Computed values

Crystal & Space group & Case & Method & Remark & Result \\
\hline
HfO2/SiO2 (IL)/Si(001) & - & Si atom (bonded to 3 O at 1.60 to 1.80 Å and 1 Hf at 3.02 Å; 1.2 Å from the defect's centre; 0.3 Å into the amorphous HfO2 from the SiO2/HfO2 interface nearest the channel's upper face) at an O vacancy (charge 0; 0.1 Å into the amorphous SiO2 from the SiO2/HfO2 interface nearest the channel's upper face) in a stack & PBEsol ΔSCF on HSE06 geometries & atoms' shifts narrowly missed their lab check; one small model of the interface; a final state kept from drawing electrons into an empty level; the frozen core made Si's shifts 12% too large in test molecules; includes this model's interface dipole & silicon 2p core-electron binding energy relative to its average inside the Si with the defect absent 1.97 eV; silicon 2p chemical shift excluding final-state screening, referred to the average photoemission line inside the Si without the defect 0.64 eV; Si 2p BE shift due to core-hole screening, relative to the mean line inside the Si in the absence of the defect 1.33 eV \\
Si4O5N2/Si(001) interface & - & Si atom (bonded to 1 F at 1.62 Å, 1 O at 1.62 Å and 2 Si at 2.32 to 2.35 Å; bonded to the added F; 1.1 Å into the Si from the interface) at a regular Si-Si bond with added F (charge 0; spin moment 1 μB; 0.9 Å into the Si from the interface) in a stack & PBEsol ΔSCF on HSE06 geometries & atoms' shifts narrowly missed their lab check; one small model of the interface; the mean of any spin-split line; a bond of the stack has broken; the frozen core made Si's shifts 12% too large in test molecules & silicon 2p core-electron binding energy relative to its average inside the Si with the defect absent 1.70 eV \\
4H-SiC & P63mc & Ti on Si's site next to interstitial C, 4H polytype, charge -2, on the Si site with 4 C at 1.88 to 1.89 Å and the C site with 4 Si at 1.88 to 1.90 Å, atom: Si with 5 C at 1.85 to 1.95 Å, 1.9 Å from the defect & HSE06 ΔSCF on r2SCAN geometries & such values missed their lab check; the frozen core may make Si's shifts 10 to 20% too large & Si 2p core-level shift relative to the same site in the perfect crystal -1.27 eV; ΔEB(Si 2p) relative to the perfect-crystal Si site average -1.25 eV \\
bixbyite Y2O3 & - & substitutional germanium on the yttrium site paired with substitutional silicon on the yttrium site, charge 0, on the Y site with 6 O at 2.25 to 2.33 Å and the Y site with 6 O at 2.28 Å, atom: Si with 4 O at 1.65 to 1.69 Å, part of the defect & PBEsol ΔSCF on r2SCAN geometries & such values missed their lab check; the frozen core may make Si's shifts 10 to 20% too large & Si 2p core-level binding energy shift relative to substitutional Si on the Y site in charge state +1 -0.42 eV \\
a-SiO2 on a-InGaZnO4 & - & Si atom (bonded to 3 O at 1.61 to 1.65 Å and 1 S at 2.13 Å; bonded to the added S; 0.2 Å into the amorphous SiO2 from the interface) at an O vacancy with added S (charge 0; 0.7 Å into the amorphous InGaZnO4 from the interface) in a stack & PBEsol ΔSCF on HSE06 geometries & atoms' shifts narrowly missed their lab check; one small model of the interface; the frozen core made Si's shifts 12% too large in test molecules & ΔBE(Si 2p) vs. the interior mean of defect-free amorphous SiO2 -0.75 eV; initial-state component of the Si 2p binding-energy shift, referenced to the average peak position inside the pristine a-SiO2 0.04 eV; final-state contribution to the Si 2p core-level shift relative to the mean line inside defect-free amorphous SiO2 -0.79 eV \\
SiO2/Si(001) interface & - & Si atom (bonded to 1 H at 1.51 Å and 3 Si at 2.32 to 2.35 Å; bonded to the added H; 2.2 Å into the Si from the interface) at In on Si's site with added H (charge 0; 3.2 Å into the Si from the interface) in a stack & r2SCAN ΔSCF on HSE06 geometries & atoms' shifts narrowly missed their lab check; one small model of the interface; the frozen core made Si's shifts 12% too large in test molecules & silicon 2p core-electron binding energy relative to its average inside the Si with the defect absent 0.17 eV \\
h-BN & P63/mmc & C on N's site next to Si on B's site, at the measured lattice, charge 0, atom: Si with 1 C at 1.64 Å and 2 N at 1.64 Å, part of the defect & r2SCAN ΔSCF & such values missed their lab check; the frozen core may make Si's shifts 10 to 20% too large & Si 2p core-level binding energy shift relative to substitutional Si on the B site in charge state +1 -2.36 eV; initial-state component of the Si 2p XPS chemical shift, referenced to silicon substituting for boron in the +1 charge state -2.21 eV; final-state contribution to the Si 2p core-level shift relative to Si on the B site in charge state +1 -0.15 eV \\
SiO2/4H-SiC structure with polar interfaces & - & Si atom (bonded to 1 H at 1.46 Å and 3 C at 1.87 to 1.92 Å; bonded to the added H; 0.8 Å into the 4H-SiC from the interface at the Si face (0001) of 4H-SiC) at an O vacancy with added 2 H (charge 0; 1.0 Å into the amorphous SiO2 from the interface at the Si face (0001) of 4H-SiC) in a stack & HSE06 ΔSCF & atoms' shifts narrowly missed their lab check; one small model of the interface; the frozen core made Si's shifts 12% too large in test molecules & Si 2p core-level shift (CLS) referenced to the same atom in the defect-free cell -0.82 eV \\
monoclinic HfO2(001)/amorphous SiO2 stack & - & Si atom (bonded to 4 O at 1.59 to 1.81 Å; 3.5 Å from the defect's centre; 1.8 Å into the amorphous SiO2 from the interface) at an O vacancy with added 2 H (charge +4; 0.5 Å into the amorphous SiO2 from the interface) in a stack & PBEsol ΔSCF on HSE06 geometries & atoms' shifts narrowly missed their lab check; one small model of the interface; atoms move off their sites; the passivant doesn't stay bonded at the defect; the frozen core made Si's shifts 12% too large in test molecules & Si 2p core-level shift (CLS) referenced to the same atom in the defect-free cell 1.69 eV; initial-state part of the defect-induced Si 2p BE shift (same atom, with vs. without the defect) 1.71 eV; ΔEB^final(Si 2p), screening term only, vs. the same atom without the defect -0.02 eV \\
SiO2/GaN(1-100) interface & - & Si atom (bonded to 3 O at 1.65 to 1.67 Å and 1 Si at 2.44 Å; 1.3 Å from the defect's centre; 5.7 Å into the amorphous SiO2 from the interface) at an O vacancy (charge 0; 5.5 Å into the amorphous SiO2 from the interface) in a stack & HSE06 ΔSCF & atoms' shifts narrowly missed their lab check; one small model of the interface; the frozen core made Si's shifts 12% too large in test molecules & ΔBE(Si 2p) vs. the interior mean of defect-free amorphous SiO2 -0.12 eV \\
Si0.5Ge0.5 grown pseudomorphically on Si(001) & - & Si atom (bonded to 4 Si at 2.35 to 2.63 Å; 2.1 Å from the defect's centre; 1.0 Å into the Si0.5Ge0.5 from the interface) at a Si vacancy (charge -2; 2.1 Å into the Si0.5Ge0.5 from the interface) in a stack & PBEsol ΔSCF on HSE06 geometries & atoms' shifts narrowly missed their lab check; one small model of the interface; the frozen core made Si's shifts 12% too large in test molecules & Si 2p core-level shift (CLS) referenced to the same atom in the defect-free cell -0.63 eV; initial-state part of the defect-induced Si 2p BE shift (same atom, with vs. without the defect) -0.41 eV; ΔEB^final(Si 2p), screening term only, vs. the same atom without the defect -0.22 eV \\
GaN capped with Si3N4 on its polar surfaces & - & Si atom (bonded to 4 N at 1.72 to 1.82 Å; 3.0 Å from the defect's centre; 4.1 Å into the amorphous Si3N4 from the interface at the Ga face (0001) of GaN) at an N vacancy (charge +3; 5.1 Å into the amorphous Si3N4 from the interface at the Ga face (0001) of GaN) in a stack & r2SCAN ΔSCF on HSE06 geometries & atoms' shifts narrowly missed their lab check; one small model of the interface; includes a wider rearrangement of the stack; a lower structure may be missing; the frozen core made Si's shifts 12% too large in test molecules & Si 2p core-level shift (CLS) referenced to the same atom in the defect-free cell 1.55 eV \\